Computed values

We ran GGA-PBEsol on NbOI₂-structured NbOI₂ in the monolayer limit (at +4% biaxial strain, relaxed from a polar start) (remark: not checked against measurements) and found that its 2D stress along the metal-oxygen chain axis, positive if tensile is 2.72 N/m and its 2D stress along the halogen-bridged axis (sign convention: tension > 0) is 2.53 N/m.